DFT results

* Rh(acac)(CO)2 adsorbed on Rh(211) precovered with 7.9 NH per nm², 1.78 nm² cell, acac: acetylacetonate: rev-vdW-DF2 minimum Rh(ads)-Rh(surf) bond distance 2.71 Å, closest C(ads)–Rh(surf) contact 2.01 Å, longest C-C bond length in the adsorbate 1.51 Å, r(Rh–O) within the adsorbate 2.12 Å, maximum C-O bond length within the adsorbate 1.28 Å, r(Rh–C) within the adsorbate 1.95 Å